Relaxed structures from a DFT study of interstitial H at the Frank partial of vacancy type in Si (Fd-3m)

They can include metastable forms and reference structures, such as a clean host or a free molecule. Learned potentials proposed many of the starting structures, and made any amorphous part.

The defect in the dipole's cell (HSi616, net moment 1 μB), relaxed in r2SCAN:
617
Lattice="21.269 -20.057 -2.2998 19.0102 20.057 1.6686 0 0 15.3992" pbc="T T T"
Si 31.868 -7.06 -0.554
Si 34.042 -6.048 -0.583
Si 34.053 -3.652 -0.604
Si 29.586 -3.139 -0.589
Si 36.285 -2.789 -0.615
Si 22.999 -13.382 -0.359
Si 23.03 -11.03 -0.364
Si 29.717 -10.596 -0.445
Si 25.258 -10.157 -0.392
Si 25.291 -7.798 -0.393
Si 20.739 -7.296 -0.356
Si 27.481 -6.794 -0.432
Si 20.732 -4.988 -0.351
Si 27.511 -4.416 -0.416
Si 22.934 -4.211 -0.36
Si 18.597 -1.136 -0.368
Si 18.44 -17.278 -0.334
Si 20.713 -16.523 -0.343
Si 20.743 -14.173 -0.338
Si 16.183 -13.327 -0.3
Si 16.199 -10.963 -0.294
Si 18.481 -10.342 -0.328
Si 18.499 -8.023 -0.335
Si 14.02 -6.884 -0.294
Si 14.037 -4.55 -0.329
Si 16.342 -4.171 -0.344
Si 22.785 -1.929 -0.285
Si 11.761 -9.718 -0.196
Si 11.731 -7.329 -0.165
Si 24.902 -1.101 -0.222
Si 24.719 1.156 -0.162
Si 7.362 -6.054 -0.086
Si 7.395 -3.636 -0.043
Si 9.664 -2.887 -0.048
Si 2.822 -0.38 0.045
Si 7.315 0.439 0.131
Si 9.549 -0.349 0.241
H 27.698 1.071 0.996
Si 32.955 -0.428 1.22
Si 30.698 0.334 1.158
Si 30.753 -3.91 1.323
Si 32.921 -2.868 1.32
Si 13.18 -1.371 1.275
Si 39.706 -0.378 1.309
Si 37.458 0.394 1.29
Si 30.729 -6.333 1.372
Si 15.458 -1.139 1.432
Si 30.602 2.89 1.385
Si 32.876 3.644 1.37
Si 32.917 6.067 1.408
Si 26.372 -13.254 1.539
Si 26.399 -10.878 1.527
Si 28.58 -9.879 1.486
Si 28.617 -7.49 1.481
Si 24.126 -7.139 1.542
Si 26.318 -3.874 1.538
Si 15.427 1.126 1.529
Si 28.555 7.351 1.484
Si 28.523 9.739 1.514
Si 21.864 -17.285 1.579
Si 24.122 -16.487 1.571
Si 17.319 -14.127 1.616
Si 24.144 -14.124 1.563
Si 19.597 -13.423 1.591
Si 19.624 -11.084 1.592
Si 21.879 -10.315 1.566
Si 15.11 -10.098 1.639
Si 21.899 -7.983 1.565
Si 15.109 -7.753 1.626
Si 17.398 -7.243 1.592
Si 17.42 -4.944 1.582
Si 24.124 -4.812 1.558
Si 19.639 -4.225 1.577
Si 12.967 -3.658 1.594
Si 19.614 -1.919 1.564
Si 21.758 -1.146 1.626
Si 17.533 1.949 1.602
Si 23.94 4.198 1.645
Si 26.243 4.581 1.62
Si 26.263 6.913 1.599
Si 21.785 8.042 1.648
Si 21.801 10.361 1.645
Si 24.082 10.984 1.609
Si 24.097 13.345 1.622
Si 12.837 -10.65 1.711
Si 26.089 -1.587 1.716
Si 21.697 1.155 1.679
Si 17.356 4.228 1.676
Si 12.773 4.42 1.738
Si 19.555 5.007 1.663
Si 19.547 7.314 1.671
Si 14.992 7.807 1.713
Si 15.025 10.167 1.716
Si 17.253 11.043 1.685
Si 17.284 13.396 1.684
Si 19.539 14.188 1.662
Si 19.568 16.539 1.671
Si 21.84 17.294 1.661
Si 8.416 -6.999 1.822
Si 10.66 -6.372 1.785
Si 10.663 -3.953 1.835
Si 23.836 1.93 1.789
Si 12.803 6.798 1.754
Si 10.57 10.594 1.769
Si 3.98 -3.55 1.91
Si 6.25 -2.802 1.899
Si 3.997 2.802 1.946
Si 10.693 3.145 1.933
Si 6.232 3.662 1.936
Si 6.242 6.056 1.911
Si 8.421 7.056 1.878
Si 6.197 -0.388 2.03
Si 3.961 0.409 1.981
Si 10.566 0.679 2.222
Si 27.812 -0.089 2.277
Si 29.847 -0.788 3.093
Si 12.604 -0.122 3.142
Si 34.056 -3.655 3.247
Si 36.288 -2.789 3.235
Si 36.324 -0.395 3.206
Si 34.087 0.398 3.164
Si 31.867 -7.057 3.301
Si 34.043 -6.05 3.268
Si 29.65 -3.221 3.275
Si 34.029 2.814 3.278
Si 36.3 3.566 3.266
Si 29.626 3.97 3.341
Si 31.869 7.017 3.349
Si 29.717 -10.595 3.406
Si 27.485 -6.798 3.423
Si 27.524 -4.422 3.441
Si 16.455 -1.902 3.377
Si 14.219 1.582 3.449
Si 29.625 6.391 3.385
Si 18.441 -17.278 3.516
Si 20.714 -16.523 3.507
Si 20.743 -14.173 3.512
Si 22.999 -13.383 3.491
Si 16.187 -13.325 3.55
Si 23.03 -11.031 3.487
Si 18.482 -10.342 3.522
Si 25.259 -10.159 3.458
Si 18.499 -8.023 3.514
Si 25.294 -7.8 3.46
Si 20.738 -7.297 3.494
Si 20.731 -4.99 3.499
Si 14.037 -4.551 3.52
Si 16.342 -4.171 3.506
Si 22.932 -4.213 3.491
Si 18.597 -1.137 3.479
Si 18.537 1.163 3.53
Si 27.324 3.668 3.537
Si 25.175 7.777 3.531
Si 25.173 10.12 3.525
Si 27.448 10.669 3.458
Si 16.2 -10.962 3.556
Si 14.02 -6.885 3.556
Si 22.759 -1.932 3.557
Si 24.871 -1.115 3.628
Si 20.678 1.937 3.59
Si 13.972 3.867 3.638
Si 20.65 4.243 3.583
Si 16.16 4.82 3.611
Si 22.867 4.965 3.575
Si 16.159 7.147 3.629
Si 22.887 7.263 3.569
Si 18.384 7.997 3.601
Si 18.404 10.329 3.604
Si 13.884 10.886 3.647
Si 20.657 11.101 3.576
Si 13.912 13.263 3.639
Si 20.685 13.439 3.581
Si 16.139 14.138 3.613
Si 22.961 14.144 3.555
Si 16.161 16.501 3.608
Si 18.418 17.301 3.599
Si 11.761 -9.719 3.653
Si 11.73 -7.331 3.685
Si 24.86 1.151 3.715
Si 11.667 7.492 3.691
Si 11.706 9.881 3.689
Si 7.361 -6.054 3.763
Si 7.394 -3.636 3.806
Si 9.664 -2.887 3.801
Si 9.561 6.324 3.802
Si 2.822 -0.378 3.894
Si 0.575 0.395 3.873
Si 27.139 1.38 3.918
Si 7.367 2.876 3.864
Si 9.548 3.893 3.851
Si 7.313 0.44 3.98
Si 9.547 -0.349 4.09
Si 30.794 0.347 5.009
Si 13.179 -1.371 5.123
Si 33.013 -0.435 5.087
Si 37.463 0.395 5.142
Si 30.737 -6.346 5.243
Si 30.768 -3.929 5.211
Si 32.933 -2.874 5.178
Si 39.709 -0.378 5.16
Si 30.626 2.896 5.227
Si 32.892 3.65 5.221
Si 28.58 -9.882 5.339
Si 28.619 -7.494 5.337
Si 15.456 -1.139 5.281
Si 32.923 6.071 5.258
Si 28.555 7.349 5.333
Si 21.864 -17.286 5.43
Si 24.122 -16.488 5.421
Si 24.144 -14.125 5.413
Si 19.599 -13.422 5.441
Si 26.372 -13.255 5.389
Si 19.626 -11.083 5.442
Si 26.4 -10.879 5.378
Si 21.88 -10.314 5.416
Si 21.9 -7.981 5.415
Si 17.397 -7.244 5.442
Si 24.127 -7.135 5.391
Si 17.419 -4.946 5.431
Si 24.128 -4.807 5.406
Si 19.637 -4.227 5.426
Si 26.319 -3.856 5.384
Si 12.967 -3.659 5.443
Si 19.609 -1.921 5.414
Si 15.426 1.126 5.378
Si 26.266 6.899 5.444
Si 28.523 9.737 5.365
Si 17.322 -14.125 5.467
Si 15.11 -10.098 5.489
Si 15.108 -7.754 5.476
Si 21.751 -1.148 5.477
Si 21.7 1.152 5.518
Si 17.533 1.949 5.45
Si 17.356 4.228 5.524
Si 23.946 4.185 5.496
Si 26.25 4.562 5.466
Si 19.555 5.007 5.511
Si 19.546 7.314 5.52
Si 21.785 8.042 5.497
Si 21.801 10.36 5.494
Si 17.252 11.044 5.534
Si 24.082 10.983 5.457
Si 24.096 13.344 5.47
Si 17.283 13.396 5.534
Si 19.538 14.189 5.511
Si 19.567 16.539 5.52
Si 21.84 17.296 5.51
Si 12.836 -10.65 5.561
Si 10.659 -6.372 5.635
Si 26.075 -1.568 5.562
Si 23.844 1.915 5.613
Si 12.773 4.421 5.587
Si 12.802 6.799 5.603
Si 14.991 7.808 5.562
Si 15.025 10.167 5.565
Si 10.569 10.596 5.621
Si 8.415 -6.999 5.671
Si 10.663 -3.953 5.684
Si 6.25 -2.801 5.748
Si 8.421 7.057 5.729
Si 3.979 -3.547 5.758
Si 3.961 0.409 5.832
Si 3.997 2.802 5.796
Si 10.692 3.145 5.782
Si 6.232 3.662 5.786
Si 6.242 6.056 5.761
Si 6.197 -0.388 5.88
Si 27.694 0.128 5.886
Si 10.565 0.679 6.071
Si 29.721 -0.68 6.835
Si 12.602 -0.124 6.991
Si 34.112 0.403 7.026
Si 34.047 -6.052 7.122
Si 34.062 -3.657 7.104
Si 29.6 -3.151 7.103
Si 36.293 -2.79 7.089
Si 36.34 -0.396 7.064
Si 34.036 2.817 7.131
Si 36.305 3.568 7.117
Si 31.874 -7.068 7.163
Si 16.452 -1.902 7.226
Si 29.623 3.966 7.186
Si 29.625 6.389 7.233
Si 31.868 7.017 7.199
Si 23 -13.382 7.341
Si 23.03 -11.03 7.336
Si 29.718 -10.598 7.258
Si 25.259 -10.157 7.308
Si 25.292 -7.798 7.308
Si 20.737 -7.298 7.344
Si 27.482 -6.794 7.271
Si 20.73 -4.991 7.348
Si 27.514 -4.417 7.286
Si 22.93 -4.214 7.339
Si 18.593 -1.137 7.328
Si 14.213 1.581 7.295
Si 27.447 10.669 7.306
Si 18.442 -17.277 7.368
Si 20.715 -16.522 7.358
Si 20.744 -14.172 7.362
Si 16.186 -13.324 7.399
Si 16.2 -10.962 7.406
Si 18.482 -10.342 7.372
Si 18.498 -8.023 7.364
Si 14.019 -6.884 7.406
Si 14.036 -4.55 7.37
Si 16.341 -4.171 7.355
Si 22.752 -1.935 7.407
Si 18.541 1.163 7.375
Si 20.683 1.937 7.433
Si 27.317 3.676 7.398
Si 20.649 4.243 7.431
Si 22.866 4.962 7.421
Si 22.887 7.261 7.416
Si 25.176 7.773 7.374
Si 18.382 7.998 7.449
Si 25.173 10.118 7.37
Si 20.656 11.102 7.424
Si 20.684 13.441 7.43
Si 22.96 14.148 7.401
Si 18.419 17.302 7.449
Si 11.761 -9.718 7.503
Si 11.73 -7.33 7.535
Si 24.86 -1.113 7.477
Si 13.971 3.868 7.486
Si 16.159 4.821 7.459
Si 16.157 7.148 7.478
Si 11.668 7.492 7.542
Si 11.706 9.881 7.54
Si 18.403 10.33 7.453
Si 13.884 10.886 7.497
Si 13.913 13.262 7.49
Si 16.14 14.137 7.463
Si 16.162 16.5 7.459
Si 7.361 -6.052 7.612
Si 24.83 1.153 7.565
Si 7.395 -3.635 7.656
Si 9.664 -2.886 7.651
Si 2.822 -0.379 7.746
Si 0.576 0.394 7.726
Si 27.108 1.39 7.733
Si 7.367 2.876 7.714
Si 9.548 3.893 7.701
Si 9.561 6.324 7.652
Si 7.313 0.44 7.831
Si 9.548 -0.348 7.94
Si 30.733 0.355 8.812
Si 32.971 -0.428 8.912
Si 30.74 -3.89 9.037
Si 32.919 -2.867 9.02
Si 13.181 -1.37 8.975
Si 39.712 -0.379 9.015
Si 37.467 0.395 8.999
Si 30.726 -6.321 9.08
Si 15.46 -1.139 9.133
Si 30.619 2.901 9.074
Si 32.888 3.651 9.07
Si 32.921 6.071 9.108
Si 26.372 -13.254 9.239
Si 26.4 -10.877 9.227
Si 28.58 -9.878 9.188
Si 28.618 -7.488 9.184
Si 24.126 -7.134 9.24
Si 26.314 -3.855 9.232
Si 15.421 1.126 9.223
Si 28.554 7.35 9.181
Si 28.523 9.739 9.214
Si 21.864 -17.286 9.28
Si 24.122 -16.487 9.271
Si 17.32 -14.126 9.316
Si 24.144 -14.124 9.263
Si 19.597 -13.423 9.291
Si 19.625 -11.084 9.292
Si 21.879 -10.314 9.266
Si 15.11 -10.098 9.338
Si 21.899 -7.981 9.264
Si 15.108 -7.753 9.325
Si 17.397 -7.244 9.292
Si 17.418 -4.946 9.281
Si 24.125 -4.806 9.254
Si 19.636 -4.227 9.275
Si 12.967 -3.657 9.293
Si 19.603 -1.921 9.264
Si 21.743 -1.148 9.324
Si 17.525 1.95 9.29
Si 23.941 4.19 9.347
Si 26.244 4.577 9.315
Si 26.263 6.911 9.293
Si 21.782 8.043 9.342
Si 21.8 10.362 9.341
Si 24.079 10.993 9.297
Si 24.095 13.352 9.315
Si 12.836 -10.648 9.41
Si 26.071 -1.566 9.403
Si 21.688 1.152 9.368
Si 17.354 4.229 9.372
Si 12.773 4.421 9.437
Si 19.553 5.01 9.358
Si 19.544 7.316 9.367
Si 14.992 7.807 9.412
Si 15.025 10.167 9.416
Si 17.253 11.044 9.384
Si 17.284 13.396 9.385
Si 19.538 14.189 9.361
Si 19.568 16.539 9.371
Si 21.84 17.294 9.361
Si 8.416 -6.997 9.521
Si 10.66 -6.369 9.484
Si 10.664 -3.951 9.534
Si 23.828 1.92 9.466
Si 12.803 6.798 9.454
Si 10.573 10.589 9.477
Si 3.98 -3.55 9.61
Si 6.251 -2.802 9.598
Si 3.997 2.802 9.646
Si 10.693 3.145 9.632
Si 6.232 3.662 9.637
Si 6.242 6.056 9.612
Si 8.421 7.055 9.58
Si 6.198 -0.388 9.73
Si 27.688 0.138 9.701
Si 3.961 0.408 9.683
Si 10.567 0.679 9.922
Si 29.707 -0.667 10.681
Si 12.605 -0.122 10.842
Si 34.051 -3.651 10.949
Si 36.285 -2.788 10.936
Si 36.315 -0.394 10.908
Si 34.075 0.401 10.866
Si 31.864 -7.052 11.004
Si 34.041 -6.047 10.969
Si 29.592 -3.138 10.953
Si 34.029 2.817 10.98
Si 36.3 3.567 10.967
Si 29.621 3.973 11.036
Si 31.868 7.019 11.048
Si 29.717 -10.595 11.106
Si 27.482 -6.791 11.119
Si 27.512 -4.413 11.133
Si 16.457 -1.902 11.08
Si 14.221 1.582 11.148
Si 29.624 6.393 11.083
Si 18.439 -17.278 11.217
Si 20.713 -16.523 11.207
Si 20.743 -14.173 11.212
Si 22.999 -13.382 11.191
Si 16.184 -13.325 11.249
Si 23.03 -11.03 11.186
Si 18.481 -10.342 11.222
Si 25.258 -10.156 11.157
Si 18.498 -8.023 11.214
Si 25.292 -7.797 11.157
Si 20.737 -7.298 11.193
Si 20.729 -4.991 11.197
Si 14.037 -4.549 11.22
Si 16.342 -4.171 11.205
Si 22.929 -4.213 11.188
Si 18.599 -1.137 11.185
Si 18.518 1.163 11.219
Si 27.312 3.692 11.24
Si 25.163 7.809 11.205
Si 25.167 10.143 11.211
Si 27.447 10.673 11.155
Si 16.199 -10.962 11.256
Si 14.021 -6.883 11.256
Si 22.747 -1.934 11.253
Si 24.852 -1.108 11.315
Si 20.652 1.941 11.268
Si 13.973 3.867 11.337
Si 20.643 4.247 11.278
Si 16.161 4.82 11.31
Si 22.859 4.97 11.268
Si 16.159 7.147 11.328
Si 22.882 7.268 11.263
Si 18.384 7.996 11.3
Si 18.404 10.329 11.303
Si 13.886 10.885 11.349
Si 20.657 11.101 11.274
Si 13.915 13.261 11.343
Si 20.685 13.44 11.28
Si 16.141 14.136 11.315
Si 22.961 14.144 11.253
Si 16.164 16.5 11.313
Si 18.42 17.301 11.301
Si 11.762 -9.714 11.352
Si 11.731 -7.327 11.384
Si 24.82 1.158 11.412
Si 11.669 7.489 11.395
Si 11.709 9.877 11.395
Si 7.362 -6.053 11.463
Si 7.395 -3.635 11.506
Si 9.664 -2.887 11.501
Si 27.098 1.402 11.544
Si 9.562 6.322 11.503
Si 2.824 -0.38 11.597
Si 0.578 0.394 11.578
Si 7.367 2.876 11.564
Si 9.549 3.892 11.552
Si 7.314 0.439 11.681
Si 9.549 -0.349 11.79
Si 30.709 0.351 12.683
Si 13.18 -1.37 12.825
Si 32.955 -0.428 12.768
Si 37.453 0.394 12.843
Si 30.723 -6.316 12.929
Si 30.733 -3.883 12.887
Si 32.914 -2.866 12.872
Si 39.703 -0.378 12.861
Si 30.612 2.9 12.925
Si 32.883 3.651 12.92
Si 28.58 -9.877 13.036
Si 28.618 -7.487 13.032
Si 15.458 -1.139 12.982
Si 32.92 6.071 12.957
Si 28.554 7.356 13.031
Si 21.864 -17.286 13.129
Si 24.122 -16.487 13.12
Si 24.144 -14.124 13.112
Si 19.596 -13.423 13.141
Si 26.372 -13.254 13.088
Si 19.624 -11.084 13.141
Si 26.4 -10.877 13.076
Si 21.879 -10.314 13.115
Si 21.899 -7.981 13.114
Si 17.398 -7.242 13.142
Si 24.126 -7.134 13.089
Si 17.419 -4.945 13.131
Si 24.125 -4.805 13.104
Si 19.638 -4.226 13.126
Si 26.315 -3.853 13.081
Si 12.968 -3.658 13.143
Si 19.618 -1.92 13.12
Si 15.428 1.127 13.08
Si 26.223 4.655 13.115
Si 26.249 6.968 13.117
Si 28.525 9.742 13.064
Si 17.318 -14.126 13.166
Si 15.111 -10.097 13.189
Si 15.109 -7.752 13.175
Si 26.07 -1.562 13.236
Si 21.762 -1.145 13.184
Si 21.648 1.155 13.2
Si 17.535 1.949 13.152
Si 17.355 4.228 13.224
Si 23.934 4.201 13.193
Si 19.554 5.008 13.211
Si 19.546 7.314 13.22
Si 21.784 8.044 13.195
Si 21.801 10.362 13.193
Si 17.254 11.043 13.235
Si 24.081 10.986 13.156
Si 24.096 13.346 13.17
Si 17.285 13.395 13.235
Si 19.54 14.188 13.212
Si 19.569 16.538 13.222
Si 21.842 17.293 13.211
Si 12.837 -10.646 13.26
Si 10.66 -6.371 13.335
Si 23.775 1.931 13.285
Si 12.775 4.418 13.288
Si 12.805 6.795 13.305
Si 14.993 7.806 13.263
Si 15.027 10.165 13.267
Si 10.568 10.599 13.323
Si 8.416 -6.998 13.371
Si 10.664 -3.952 13.384
Si 6.251 -2.802 13.449
Si 8.421 7.057 13.429
Si 3.981 -3.55 13.46
Si 27.69 0.136 13.486
Si 3.963 0.409 13.532
Si 3.997 2.802 13.496
Si 10.693 3.144 13.483
Si 6.232 3.662 13.486
Si 6.242 6.056 13.461
Si 6.199 -0.389 13.58
Si 10.567 0.679 13.772
Si 29.67 -0.661 14.569
Si 12.604 -0.122 14.692
Si 34.072 0.401 14.716
Si 36.312 -0.395 14.757
Si 34.026 2.816 14.829
Si 36.298 3.567 14.817
Si 16.455 -1.901 14.927
Si 29.622 3.971 14.888
Si 29.627 6.394 14.935
Si 31.869 7.022 14.897
Si 14.219 1.581 14.999
Si 27.294 3.837 15.026
Si 27.447 10.671 15.006
Si 18.54 1.165 15.082
Si 26.918 1.599 15.069
Si 20.682 1.938 15.141
Si 20.646 4.244 15.132
Si 22.861 4.97 15.121
Si 22.885 7.268 15.117
Si 25.173 7.783 15.078
Si 25.172 10.125 15.074
Si 20.658 11.1 15.126
Si 20.686 13.439 15.131
Si 22.962 14.144 15.105
Si 18.418 17.301 15.149
Si 13.973 3.866 15.188
Si 16.161 4.82 15.161
Si 16.159 7.147 15.179
Si 11.669 7.491 15.241
Si 18.385 7.996 15.151
Si 11.707 9.879 15.237
Si 18.405 10.328 15.154
Si 13.885 10.886 15.197
Si 13.913 13.263 15.189
Si 16.139 14.137 15.163
Si 16.161 16.501 15.159
Si 0.575 0.394 15.423
Si 7.367 2.876 15.414
Si 9.549 3.892 15.401
Si 9.562 6.323 15.352
